With r2SCAN-D4//ωB97X-D3(BJ), we obtain for gaseous SbCl2(NCO) (name: dichloro(isocyanato)antimony) (remark: not checked against measurements) a vertical ionization energy of 10.47 eV, an adiabatic ionization energy (AIE) of 10.01 eV, a vertical electron affinity of 0.54 eV, an adiabatic electron affinity (AEA) of 2.01 eV and a vertical detachment energy of the anion of 3.48 eV.